DFT results

compound	case	theory	remark	log10 of the forward rate constant (s⁻¹) at 25 °C, starting from the adsorbed reactant	log10 of the forward rate constant (s⁻¹) at 250 °C, starting from the adsorbed reactant	log10 of the forward rate constant (s⁻¹) at 600 °C, starting from the adsorbed reactant
amorphous SiO2 with 1.4 free OH per nm²	etch step (*O)SiF3 + HF(g) + HF(g) → *OH + HF(g) + SiF4(g) (HF breaking the last Si-O back bond, with a second HF as the proton's relay; once the site has reacted with 2 HF), at the Si that starts bonded to F at 1.56, F at 1.57, F at 1.58 and O at 1.59 Å, whose 1.59 Å bond breaks, 1.45 nm² cell	transition-state theory on rev-vdW-DF2//r2SCAN+rVV10	r2SCAN+rVV10 missed its lab check on barriers; a higher saddle may lie on the way; one patch of a glass that a learned potential made; one site of one small amorphous model; the products lie above the transition state; the surface is metastable, as it has a lower form	-3.4	3.0	6.3